We ran CCSD(T)//ωB97X-D3(BJ) on the gas-phase dissociation Zr(NH2)3 → Zr(NH2)2 + NH2 (remark: not checked against measurements; a ground state's spin is unsure) and found that its energy required to break the bond at T = 0 K is 4.52 eV.
We ran r2SCAN-D4//ωB97X-D3(BJ) on the gas-phase dissociation Ir(allyl)(CO)3 → Ir(allyl)(CO)2 + CO (remark: not checked against measurements) and found that its energy required to break the bond at T = 0 K is 1.03 eV.
We ran B2GP-PLYP-D3(BJ)//ωB97X-D3(BJ) on the gas-phase dissociation Ge(NMe2)4 → Ge(NMe2)3 + NMe2 (remark: not checked against measurements) and found that its energy required to break the bond at T = 0 K is 3.16 eV.
When the dissociation of WF3 into WF2 and F in the gas phase is calculated with r2SCAN-D4//ωB97X-D3(BJ) (remark: not checked against measurements; a ground state's spin is unsure), the energy required to break the bond at T = 0 K is 5.75 eV.
When the loss of OH from AlCl2(OH) to give AlCl2 in the gas phase is calculated with CCSD(T)//ωB97X-D3(BJ) (remark: not checked against measurements), the energy required to break the bond at T = 0 K is 5.48 eV.
We ran ωB97M-V//ωB97X-D3(BJ) on the gas-phase dissociation MoCl(PMe3)2 → MoCl(PMe3) + PMe3 (remark: not checked against measurements) and found that its energy required to break the bond at T = 0 K is 0.93 eV.
We ran ωB97M-V//ωB97X-D3(BJ) on the gas-phase dissociation YH2(NH2) → YH2 + NH2 (remark: not checked against measurements) and found that its energy required to break the bond at T = 0 K is 4.42 eV.
When the loss of OH from TiCl2(OH) to give TiCl2 in the gas phase is calculated with ωB97M-V//ωB97X-D3(BJ) (remark: not checked against measurements), the energy required to break the bond at T = 0 K is 4.87 eV.
When the dissociation of CBr2I into CBr2 and I in the gas phase is calculated with r2SCAN-D4//ωB97X-D3(BJ) (remark: not checked against measurements), the energy required to break the bond at T = 0 K is 1.85 eV.
When the gas-phase dissociation SiMe2F → SiMeF + CH3 is calculated with B2GP-PLYP-D3(BJ)//ωB97X-D3(BJ) (remark: not checked against measurements), the energy required to break the bond at T = 0 K is 2.35 eV.
We ran r2SCAN-D4//ωB97X-D3(BJ) on the dissociation of Zn(GeH3)Cl into Zn(GeH3) and Cl in the gas phase (remark: not checked against measurements) and found that its energy required to break the bond at T = 0 K is 4.53 eV.
When the gas-phase dissociation GaMe2(OtBu) → GaMe(OtBu) + CH3 is calculated with ωB97M-V//ωB97X-D3(BJ) (remark: not checked against measurements), the energy required to break the bond at T = 0 K is 3.17 eV.
We ran CCSD(T)//ωB97X-D3(BJ) on the gas-phase dissociation GeCl3Br → GeCl2Br + Cl (remark: not checked against measurements) and found that its energy required to break the bond at T = 0 K is 3.78 eV.
When the gas-phase dissociation AlBr3(thf) → AlBr3 + THF (thf: tetrahydrofuran) is calculated with B2GP-PLYP-D3(BJ)//ωB97X-D3(BJ) (remark: not checked against measurements), the energy required to break the bond at T = 0 K is 1.61 eV.
When the gas-phase dissociation SnMe2(OMe) → SnMe2 + OCH3 is calculated with B2GP-PLYP-D3(BJ)//ωB97X-D3(BJ) (remark: not checked against measurements), the energy required to break the bond at T = 0 K is 2.24 eV.
When the gas-phase dissociation Zr(OMe)4(CO) → Zr(OMe)4 + CO is calculated with B2GP-PLYP-D3(BJ)//ωB97X-D3(BJ) (remark: not checked against measurements), the energy required to break the bond at T = 0 K is 0.10 eV.
When the loss of CO from CoBr(CO) to give CoBr in the gas phase is calculated with CCSD(T)//ωB97X-D3(BJ) (remark: not checked against measurements), the energy required to break the bond at T = 0 K is 1.89 eV.
When the gas-phase dissociation Ru(dmbd)(CO)2 → Ru(dmbd)(CO) + CO (dmbd: 2,3-dimethylbutadiene) is calculated with ωB97M-V//ωB97X-D3(BJ) (remark: not checked against measurements), the energy required to break the bond at T = 0 K is 1.76 eV.
When the gas-phase dissociation ScMe2(OH) → ScMe(OH) + CH3 is calculated with B2GP-PLYP-D3(BJ)//ωB97X-D3(BJ) (remark: not checked against measurements), the energy required to break the bond at T = 0 K is 2.90 eV.
We ran r2SCAN-D4//ωB97X-D3(BJ) on the gas-phase dissociation NiCl → Ni + Cl (remark: not checked against measurements; the double hybrid and the other functionals disagree; an electronic state is unsure) and found that its energy required to break the bond at T = 0 K is 3.80 eV.
We ran PBE0-D3(BJ)//ωB97X-D3(BJ) on the gas-phase dissociation ZrF4(NHMe2) → ZrF3(NHMe2) + F (remark: not checked against measurements) and found that its energy required to break the bond at T = 0 K is 6.60 eV.
When the gas-phase dissociation Ti(SiH3)4 → Ti(SiH3)3 + SiH3 is calculated with ωB97M-V//ωB97X-D3(BJ) (remark: not checked against measurements), the energy required to break the bond at T = 0 K is 1.57 eV.
We ran PBE0-D3(BJ)//ωB97X-D3(BJ) on the loss of CO from Fe(CO)2 to give Fe(CO) in the gas phase (remark: not checked against measurements; a ground state's spin is unsure) and found that its energy required to break the bond at T = 0 K is 1.44 eV.
We ran CCSD(T)//ωB97X-D3(BJ) on the dissociation of FeOF into FeF and O in the gas phase (remark: not checked against measurements; some of this molecule's thresholds have a large triples correction; a ground state's spin is unsure) and found that its energy required to break the bond at T = 0 K is 4.61 eV.
We ran ωB97M-V//ωB97X-D3(BJ) on the gas-phase dissociation SiCl2(NCMe) → SiCl2 + MeCN (NCMe: acetonitrile) (remark: not checked against measurements) and found that its energy required to break the bond at T = 0 K is 0.41 eV.
We ran CCSD(T)//ωB97X-D3(BJ) on the dissociation of ZrH2F2 into ZrHF2 and H in the gas phase (remark: not checked against measurements) and found that its energy required to break the bond at T = 0 K is 3.15 eV.
We ran B2GP-PLYP-D3(BJ)//ωB97X-D3(BJ) on the gas-phase dissociation TiCp2Me → TiCp2 + CH3 (remark: not checked against measurements) and found that its energy required to break the bond at T = 0 K is 2.17 eV.
We ran CCSD(T)//ωB97X-D3(BJ) on the NF2 + NF2 dissociation channel of the isolated N2F4 molecule (parent molecule: tetrafluorohydrazine) (remark: not checked against measurements) and found that its energy required to break the bond at T = 0 K is 0.85 eV.
We ran ωB97M-V//ωB97X-D3(BJ) on the gas-phase dissociation Si(NMe2)3(OEt) → Si(NMe2)2(OEt) + NMe2 (remark: not checked against measurements) and found that its energy required to break the bond at T = 0 K is 4.38 eV.
We ran CCSD(T)//ωB97X-D3(BJ) on the gas-phase dissociation CF2=CFCH=CH2 → C2F3 + C2H3 (parent molecule: 1,1,2-trifluoro-1,3-butadiene) (remark: not checked against measurements) and found that its energy required to break the bond at T = 0 K is 5.33 eV.
When the gas-phase dissociation WCl5(OMe2) → WCl4(OMe2) + Cl is calculated with PBE0-D3(BJ)//ωB97X-D3(BJ) (remark: not checked against measurements), the energy required to break the bond at T = 0 K is 2.77 eV.
When the dissociation of RhBr2 into RhBr and Br in the gas phase is calculated with B2GP-PLYP-D3(BJ)//ωB97X-D3(BJ) (remark: not checked against measurements), the energy required to break the bond at T = 0 K is 2.42 eV.